Simulation summary

Task: estimate the MACE-MPA-0 (machine-learned potential) result for TiCuZnIn (F-43m).
Answer: longitudinal speed of sound in a polycrystal 4.225 km/s, transverse speed of sound in a polycrystal 2.086 km/s and elastic Debye temperature 277.4 K

Q: What does PBEsol give for LaCuGaAl2 (Imm2)?
A: The longitudinal speed of sound in a polycrystal is 5.289 km/s, the transverse speed of sound in a polycrystal is 3.085 km/s and the elastic Debye temperature is 382.1 K.

Task: estimate the MACE-MPA-0 (machine-learned potential) result for Ba2CrNbO6 (Fm-3m) (remark: not the ground state).
Answer: longitudinal speed of sound in a polycrystal 6.459 km/s, transverse speed of sound in a polycrystal 3.650 km/s and elastic Debye temperature 505.6 K

Task: estimate the PET-OMAD-S (machine-learned potential) result for AgCuAl6 (Fm-3m).
Answer: longitudinal speed of sound in a polycrystal 5.635 km/s, transverse speed of sound in a polycrystal 2.789 km/s and elastic Debye temperature 374.9 K

Task: estimate the PBEsol result for Rh4Bi4SeS3 (R3).
Answer: longitudinal speed of sound in a polycrystal 4.578 km/s, transverse speed of sound in a polycrystal 2.510 km/s and elastic Debye temperature 309.6 K

Task: estimate the PET-MAD-S 1.6 (machine-learned potential) result for antiperovskite Mg3NBi.
Answer: longitudinal speed of sound in a polycrystal 4.885 km/s, transverse speed of sound in a polycrystal 2.952 km/s and elastic Debye temperature 377.8 K

Task: estimate the PBEsol result for Ba2Ga2Al2Se5S3 (P1).
Answer: longitudinal speed of sound in a polycrystal 3.591 km/s, transverse speed of sound in a polycrystal 2.018 km/s and elastic Debye temperature 223.2 K

Q: What does PBEsol give for CsYIn2Br5Cl (P1)?
A: The longitudinal speed of sound in a polycrystal is 2.015 km/s, the transverse speed of sound in a polycrystal is 0.685 km/s and the elastic Debye temperature is 68.61 K.